compound  symmetry  case  functional  optical reflectance for 589 nm light [%]  index of refraction at 589 nm  589 nm extinction coefficient  index of refraction at 193 nm  193 nm extinction coefficient
Ta$_{2}$Zn intermetallic  Fmmm, no. 69  under uniaxial strain of +1% in the [010] direction  r2SCAN  51.49  2.923  2.952  1.530  2.379